Simulation summary

[PET-MAD-S 1.6+D3(BJ) (machine-learned potential)] stannite HgCu2SiTe4, ε_biax = +2% in the (110) plane: energy relative to the unstrained cell = 7.021 meV/atom, mean in-plane stress, positive in tension = 1.950 GPa